Simulation summary

r2SCAN molecular dynamics predicts that a recoil event initiated on the fluorine sublattice of aluminum trifluoride (AlF3) (176-atom α-AlF3 supercell at 0 K, knock-on atom bonded to 2 Al, direction [-0.74 -0.26 1 0.58], angle to nearest bond 97°, miss distance 0.1 Å at the F atom 2.9 Å ahead) has a maximum PKA displacement at a recoil energy of 11.9 eV of 1.62 Å, a maximum PKA displacement at a recoil energy of 14.3 eV of 1.71 Å, a maximum PKA displacement at a recoil energy of 17.2 eV of 1.81 Å, a maximum PKA displacement at a recoil energy of 20.6 eV of 3.28 Å, a maximum PKA displacement at a recoil energy of 22.6 eV of 3.21 Å and a maximum PKA displacement at a recoil energy of 24.8 eV of 3.27 Å.
RPBE on r2SCAN geometries gives K migration by the vacancy mechanism in RuAl (Pm-3m) (on Al's site, paired with a vacancy of Al) (remark: the same calculation in r2SCAN missed its lab check; a structure wasn't relaxed in its final electronic state; a lower path may be missing; the vacancy wasn't relaxed in its final electronic state) an extrinsic diffusion activation energy (fixed vacancy concentration) of 1.64 eV.
LAK on r2SCAN geometries predicts that an In atom (bonded to 5 O; 3.66 Å from the defect) at interstitial H (charge +1; as a hydroxyl; nearest metals In at 2.6 Å, In at 2.6 Å, In at 2.6 Å, In at 2.7 Å and In at 2.8 Å) in glassy In2O3 (remark: such values missed their lab check, which had only other elements; a learned potential made the glass) has a quadrupole coupling constant C_Q of ¹¹⁵In of -216 MHz.
rev-vdW-DF2 predicts that the saddle-point configuration for an inward C hop at the Mo(100) surface (C coverage 1.3 atoms/nm², between the most stable surface site and the most stable subsurface site up to 2.15 Å deep) has a z(C) − z(top atoms of clean surface) of -2.08 Å, a d_min(C–Mo) of 1.98 Å and a QTAIM charge of C of -1.16 e.